Relaxed structures from a DFT study of Zr on Al's site next to interstitial N in AlN (P63mc)

They can include metastable forms, forms that only their symmetry keeps from distorting, and reference structures, such as a clean host or a free molecule. Many lattices were held, and may come from another functional. Learned potentials proposed many of the starting structures, and made any amorphous part.

A supercell with the defect (35 Al, 37 N and 1 Zr atoms, charge +1, net moment 1 μB), relaxed in r2SCAN:
73
Lattice="-7.7678 -2.6908 -4.9789 7.7678 2.6908 -4.9789 4.6607 -8.0725 4.9789" pbc="T T T"
N 1.574 -0.898 -8.075
N -1.557 -0.903 -7.939
Al 0.071 -1.851 -7.535
N -3.299 -1.914 -5.663
N 0.193 -1.913 -5.659
N -1.534 -4.466 -5.558
N 1.59 -4.527 -5.573
N 4.674 -4.486 -5.573
N 3.155 -1.814 -5.584
N 4.638 0.878 -5.509
Zr -1.548 -0.871 -5.233
Al 1.534 -6.301 -4.995
Al 4.654 -6.275 -4.994
Al -3.137 -3.639 -4.977
Al 0.058 -3.638 -4.978
Al 3.125 -3.603 -4.98
Al 1.629 -0.923 -4.962
Al 4.69 -0.941 -4.973
Al 6.208 1.776 -4.949
N -2.229 -0.774 -3.235
N -0.88 -0.687 -3.218
N -4.659 -6.29 -3.085
N 1.515 -6.275 -3.111
N 4.631 -6.266 -3.111
N 7.618 -6.296 -3.069
N -1.541 -6.247 -3.083
N -3.119 -3.595 -3.075
N 0.027 -3.572 -3.079
N 3.121 -3.607 -3.084
N 6.222 -3.586 -3.085
N 1.707 -0.903 -3.069
N 4.713 -0.934 -3.098
N 7.785 -0.931 -3.101
Al 3.078 -7.098 -2.565
Al 4.58 0.842 -2.558
Al -0.014 -7.174 -2.487
Al 6.12 -7.195 -2.481
Al -3.085 -7.13 -2.484
Al -4.665 -4.518 -2.491
Al -1.539 -4.462 -2.49
Al 1.571 -4.502 -2.497
Al 4.676 -4.483 -2.496
Al 7.755 -4.501 -2.5
Al 3.195 -1.828 -2.478
Al 6.246 -1.807 -2.483
Al 9.331 -1.791 -2.483
Al -3.386 -1.886 -2.384
Al 0.265 -1.856 -2.395
N 3.1 -6.961 -0.676
N -1.602 -9.882 -0.61
N 0.007 -7.196 -0.582
N 6.181 -7.201 -0.578
N -1.533 -4.494 -0.604
N 1.544 -4.467 -0.607
N 4.685 -4.451 -0.6
N 7.757 -4.495 -0.606
N 10.865 -4.517 -0.577
N 3.1 -1.837 -0.588
N 0.003 -1.803 -0.541
Al -0.073 -8.994 0.012
Al -1.548 -6.283 0
Al 7.727 -6.27 0.009
Al 1.512 -6.229 0.007
Al 4.686 -6.212 0.013
Al 0.002 -3.61 0.001
Al 3.107 -3.609 -0.004
Al 6.227 -3.572 -0.001
Al 1.578 -0.891 0.002
N 1.546 -6.259 1.9
N 7.74 -6.261 1.881
N 4.681 -6.213 1.903
Al 6.211 -7.179 2.483
Al 3.126 -7.049 2.534

A supercell with the defect (35 Al, 37 N and 1 Zr atoms, charge +1, net moment 1 μB), relaxed in PBEsol:
73
Lattice="-7.7678 -2.6908 -4.9789 7.7678 2.6908 -4.9789 4.6607 -8.0725 4.9789" pbc="T T T"
N 1.577 -0.896 -8.075
N -1.558 -0.902 -7.93
Al 0.072 -1.849 -7.538
N -3.296 -1.913 -5.66
N 0.189 -1.912 -5.661
N -1.533 -4.467 -5.555
N 1.591 -4.525 -5.57
N 4.672 -4.487 -5.573
N 3.154 -1.813 -5.583
N 4.643 0.881 -5.508
Zr -1.551 -0.869 -5.25
Al 1.532 -6.302 -4.996
Al 4.654 -6.276 -4.997
Al -3.133 -3.64 -4.975
Al 0.057 -3.637 -4.975
Al 3.125 -3.601 -4.979
Al 1.624 -0.924 -4.959
Al 4.691 -0.94 -4.976
Al 6.209 1.777 -4.94
N -0.872 -0.708 -3.248
N -4.658 -6.287 -3.085
N -1.543 -6.251 -3.082
N 1.511 -6.277 -3.112
N 4.632 -6.266 -3.112
N 7.62 -6.293 -3.068
N -3.112 -3.588 -3.074
N 0.027 -3.577 -3.076
N 3.121 -3.608 -3.083
N 6.219 -3.586 -3.084
N 1.711 -0.905 -3.067
N 4.716 -0.934 -3.098
N 7.784 -0.93 -3.1
Al 3.077 -7.097 -2.568
Al 4.577 0.841 -2.56
Al -0.016 -7.176 -2.486
Al 6.12 -7.196 -2.479
Al -3.088 -7.133 -2.483
Al -4.661 -4.513 -2.491
Al -1.538 -4.464 -2.491
Al 1.573 -4.505 -2.497
Al 4.676 -4.486 -2.495
Al 7.754 -4.499 -2.501
Al 3.2 -1.83 -2.477
Al 6.248 -1.808 -2.481
Al 9.331 -1.783 -2.48
Al -3.372 -1.873 -2.39
Al 0.269 -1.862 -2.391
N 3.099 -6.962 -0.677
N -1.601 -9.881 -0.61
N 0.006 -7.197 -0.581
N 6.181 -7.203 -0.576
N -1.532 -4.495 -0.604
N 1.545 -4.468 -0.607
N 4.685 -4.455 -0.598
N 7.756 -4.496 -0.607
N 10.864 -4.521 -0.575
N 3.102 -1.839 -0.586
N 0.002 -1.801 -0.535
Al -0.07 -8.993 0.014
Al -1.549 -6.284 0
Al 7.727 -6.271 0.006
Al 1.511 -6.232 0.01
Al 4.685 -6.219 0.014
Al 0.002 -3.611 0.001
Al 3.107 -3.612 -0.003
Al 6.227 -3.574 0
Al 1.582 -0.89 0.001
N 2.433 -8.801 1.731
N 7.736 -6.262 1.88
N 1.537 -6.248 1.902
N 4.672 -6.223 1.905
Al 6.207 -7.183 2.483
Al 3.109 -7.055 2.533

A supercell with the defect (35 Al, 37 N and 1 Zr atoms, charge +1, net moment 1 μB), relaxed in RPBE:
73
Lattice="-7.7678 -2.6908 -4.9789 7.7678 2.6908 -4.9789 4.6607 -8.0725 4.9789" pbc="T T T"
N 1.577 -0.896 -8.075
N -1.558 -0.903 -7.936
Al 0.071 -1.849 -7.54
N -3.299 -1.915 -5.661
N 0.193 -1.914 -5.662
N -1.532 -4.466 -5.555
N 1.592 -4.526 -5.57
N 4.673 -4.487 -5.573
N 3.156 -1.813 -5.584
N 4.642 0.88 -5.507
Zr -1.55 -0.87 -5.243
Al 1.532 -6.303 -4.997
Al 4.653 -6.275 -4.997
Al -3.134 -3.641 -4.975
Al 0.059 -3.638 -4.976
Al 3.126 -3.601 -4.98
Al 1.627 -0.925 -4.959
Al 4.691 -0.941 -4.975
Al 6.208 1.777 -4.942
N -0.867 -0.705 -3.236
N -4.658 -6.288 -3.085
N 1.51 -6.277 -3.112
N 4.631 -6.266 -3.113
N 7.617 -6.294 -3.068
N -1.543 -6.249 -3.082
N -3.111 -3.589 -3.074
N 0.026 -3.576 -3.077
N 3.121 -3.609 -3.083
N 6.219 -3.585 -3.085
N 1.714 -0.905 -3.067
N 4.718 -0.935 -3.098
N 7.784 -0.93 -3.1
Al 3.076 -7.098 -2.571
Al 4.577 0.842 -2.562
Al -0.017 -7.176 -2.486
Al 6.118 -7.196 -2.478
Al -3.088 -7.131 -2.484
Al -4.661 -4.513 -2.492
Al -1.538 -4.464 -2.491
Al 1.572 -4.505 -2.498
Al 4.677 -4.486 -2.496
Al 7.754 -4.499 -2.502
Al 3.202 -1.831 -2.476
Al 6.248 -1.808 -2.481
Al 9.331 -1.782 -2.48
Al -3.378 -1.878 -2.386
Al 0.274 -1.865 -2.388
N 3.099 -6.958 -0.678
N -1.603 -9.882 -0.611
N 0.006 -7.198 -0.581
N 6.18 -7.203 -0.576
N -1.531 -4.495 -0.605
N 1.544 -4.467 -0.608
N 4.686 -4.453 -0.599
N 7.756 -4.496 -0.608
N 10.863 -4.52 -0.574
N 3.101 -1.839 -0.585
N 0.001 -1.801 -0.534
Al -0.072 -8.994 0.014
Al -1.549 -6.284 0
Al 7.726 -6.271 0.006
Al 1.51 -6.23 0.009
Al 4.685 -6.216 0.014
Al 0.002 -3.611 0.001
Al 3.107 -3.613 -0.004
Al 6.228 -3.573 -0.001
Al 1.581 -0.89 0.001
N 2.43 -8.806 1.741
N 7.736 -6.261 1.88
N 1.537 -6.247 1.902
N 4.674 -6.219 1.905
Al 6.207 -7.183 2.482
Al 3.11 -7.05 2.534
